optB88-vdW gives a neutral Cd-site vacancy (V(Cd)) (site 1 of 2) in Cd₂Hg₂Te₇Zn₃ (space group Cm) (42-atom supercell, referenced to the pure elements) (remark: doubtful: it includes the strain energy of another functional's geometry) a ΔEf of 1.42 eV.
HSE06 predicts that the (110) surface of Ga₂SeSi (space group I-42d) (8.0 Å thick) has an ionisation energy of 5.41 eV.
EV93 gives a neutral F-site vacancy (V(F)) in F₆RaSn (space group R-3) (periodic cell with 24 atoms) a total spin moment per cell of 1.002 Bohr magnetons and a maximum site-projected spin moment of 0.410 Bohr magnetons.
PBE0 predicts that a neutral Zn vacancy (site 1 of 5) in MgZn5S2Se4 (space group Cm) (24-atom cell) (remark: doubtful: the moment doesn't fit the electron count, so bands are partly filled on this k-mesh) has a calculated largest gap near EF of 2.163 eV, a calculated HOMO-LUMO gap of 0.000 eV, a total spin moment per cell of 1 Bohr magnetons and a maximum site-projected spin moment of 0.247 Bohr magnetons.
HLE17 gives AlMnPtRh (space group F-43m) a DOS within ~0.2 eV of EF of 0.392 states/eV per atom, a ⟨vF⟩ of 5.655 10⁵ m/s, a near-EF spin polarization of -2.16 % and a maximum site-projected spin moment of 4.150 Bohr magnetons.
rVV10 gives Hf₂Se₆Ti (space group P-31m) a min. optical phonon freq. at Γ (imag. as negative) of 52.34 cm⁻¹.
Hartree-Fock predicts that In at the Cu position (In(Cu)) in åkermanite-type CuO₇Si₂Sr₂ (on 1 of 4 sublattice sites) has a total spin moment per cell of 2 Bohr magnetons and a maximum site-projected spin moment of 0.947 Bohr magnetons.
HSE06 predicts that SeTeZn₂ (space group P3m1) has a unit cell dimension a of 4.186 Å and a lattice parameter c of 6.872 Å.
r²SCAN+D3(BJ) gives As substituting for O in O1-NiO2 (space group P-3m1) (1 in 18) an optical reflectivity at a wavelength of 589 nm of 43.26 %, a refractive index at 589 nm of 3.758, an extinction coefficient at 589 nm of 1.963, a refractive index at 193 nm of 1.159 and an extinction coefficient at 193 nm of 1.438.
r²SCAN+SOC gives the (11-20) surface of Hf₂N₃Sc (space group P-3m1) (9.5 Å thick) a DOS within ~0.2 eV of EF of 0.449 states/eV per atom.
HISS gives In at the Ge position (In(Ge)) in Cu₃Ga₄GeSr₂ (space group P-4m2) (on 1 of 4 sublattice sites) a DOS within ~0.4 eV of EF of 0.314 states/eV per atom.
r2SCAN predicts that the (001) surface of AuPSr (space group P2₁3) (13.1 Å thick) has a surface energy per unit area of 0.79 J m-2.
r²SCAN+rVV10 gives the (10-10) surface of Co₂Sc (space group P6₃/mmc) (12.4 Å thick) a DOS within ~0.2 eV of EF of 0.750 states/eV per atom, a near-EF spin polarization of -33.83 % and a maximum site-projected spin moment of 1.954 Bohr magnetons.
MACE-MPA-0 (machine-learned potential) predicts that C₈La (space group P6/mmm) has an elastic constant C44 of 15.49 GPa and a Hill-averaged Poisson ratio of 0.312.
r2SCAN predicts that Au substituting for Rh (next to 2 Al and 10 Rh) in Rh7Al (space group Fm-3m) (1 in 28) (remark: doubtful) has an energy of substitution of 0.63 eV.
r²SCAN+rVV10 gives the (100) surface of Ag2Al (space group C2/m) (19.8 Å film) an E_vac − EF of 4.35 eV.
PBEsol gives the (100) surface of Co₈Pt₃ (space group C2/m) (7.8 Å thick) a net magnetic moment μ of 1.43 Bohr magnetons per atom.
PET-OMAD-S (machine-learned potential) predicts that Y5InTe4 (space group I4/m) has a modulus of rigidity (Hill average) of 28.31 GPa, a VRH-averaged elastic modulus E of 73.04 GPa, an elastic constant C11 of 125.7 GPa, an elastic constant C12 of 31.67 GPa, an elastic constant C13 of 13.12 GPa and an elastic constant C33 of 154.9 GPa.
GAM gives Ag substituting for Cu (site 1 of 2) in kesterite Cu2ZnGeS4 (space group I-4) (1 in 8) an energy of substitution of 0.30 eV.
r²SCAN+D4 gives a nanosheet of B₂O₆U (space group C2) (3 ML) an E_vac − E_CBM of 5.57 eV.
MGGAC predicts that AlLu₃N (space group Pm-3m) has an optical reflectivity at a wavelength of 589 nm of 52.29 %, a refractive index at 589 nm of 3.804, an extinction coefficient at 589 nm of 2.969, a refractive index at 193 nm of 1.263 and an extinction coefficient at 193 nm of 1.657.
PBEsol predicts that the (110) surface of SnTe₃ (space group P4/mmm) (12.6 Å thick) (remark: doubtful) has a DOS within ~0.2 eV of EF of 0.420 states/eV per atom.
PBEsol gives LuS₂TeY (space group C2) (remark: doubtful: it relaxed to a cell whose proportions differ from the given one's by over 8%) a bulk modulus B0 of 50 GPa.
PBEsol gives Co₆MoPt₆Ti₂W (space group I-42m) a V/N of 13.3 Å^3/atom.